## TiTa intermetallic in Cmmm, no. 65, +1% biaxial strain parallel to (010)
DFT (LDA) results
remark: doubtful: it includes the strain energy of another functional's geometry
strain-induced change in total energy: 11.40 meV atom⁻¹

## Ba2ZrRuO6 in P4/mmm
DFT-r2SCAN results
remark: doubtful
magnetization M: 0.2 μB per atom

## AlBN2 in P3m1, no. 156, -1.2% biaxial strain parallel to (0001)
DFT-HSE06 results
calculated minimum vertical band gap: 6.436 eV

## TiSiC2 in P3m1, on the lattice of HfSiC2
DFT-PBEsol results
hole conductivity effective mass (directional harmonic mean): 0.709 m₀

## Ga3Al2N2Sb3 in Imm2, no. 44
PET-MAD-S 1.6 (machine-learned potential) results
remark: without LO-TO splitting
highest optical phonon frequency at Γ: 696 1/cm

## Li2TaPO6 in P4/m
DFT-PBE results
elastic stiffness c33: 422.4 GPa
elastic stiffness c44: 106.2 GPa

## SnGeSiN4 in Pm, no. 6
PBE0@PBE results
calculated energy gap: 3.5 eV

## SrPbGe2O6 in P4/mmm, no. 123, under uniaxial strain of +2.25% in the [001] direction, other dimensions fixed
DFT-PBEsol results
average nearest-neighbor distance: 2.077 Å
shortest Sr nearest-neighbour distance: 2.701 Å
longest Sr–X distance (X = first-shell neighbor): 2.713 Å